According to r2SCAN+rVV10, TeSe2 in Cmmm, No. 65 has a mean Bader basin volume (Te) of 35.2 Å³ and a mean Bader basin volume (Se) of 28.7 Å³. According to r2SCAN, V2Rh3Pt3 intermetallic in P-6m2, No. 187 has a unscreened plasma energy of free electrons of 3.68 eV, a least unscreened plasma energy over polarisations of 3.56 eV, a sunlight absorbed by an opaque piece of 32 %, a daylight through a 10 nm film of 6 %, a width of hyperbolic range of 0.00 eV and a mean interband ε2 from 800 to 2500 nm of 55. According to r2SCAN, NbCoAl2 intermetallic in P4/mmm, No. 123 has a mean interband ε2 from 800 to 2500 nm of 35. According to r2SCAN+rVV10, Sr6Te3SeS2 in C2/m has an electron density of states mass of 0.97 m_e, an effective density of conduction states at 300 K of 2.4e+19 per cm³, a distance to the next conduction band of 0.52 eV, a hole mass of 0.72 m_e, a hole density of states mass of 1.2 m_e and an effective density of valence states at 300 K of 3.2e+19 per cm³. According to r2SCAN, YPtGa5 intermetallic in P4/mmm, No. 123 has an elastic constant (C11) of 173 GPa, an elastic constant (C12) of 37.6 GPa, an elastic constant (C13) of 62.9 GPa, an elastic constant (C33) of 166 GPa, an elastic constant (C44) of 35.1 GPa and an elastic constant (C66) of 35.3 GPa. At the r2SCAN level, Y2NiCu intermetallic in P21/m, No. 11 shows a volume of 20.7 Å³/atom. According to HSE06, Rb3BiO3 (rubidium bismuth oxide) in P213, No. 198 has a calculated least direct gap of 4.31 eV, a calculated band gap with spin-orbit coupling of 4.22 eV and a calculated least direct gap with spin-orbit coupling of 4.22 eV. At the r2SCAN level, Y2AgAu intermetallic in Fm-3m, No. 225 shows a states at Fermi level with spin-orbit coupling of 0.50 per eV per atom.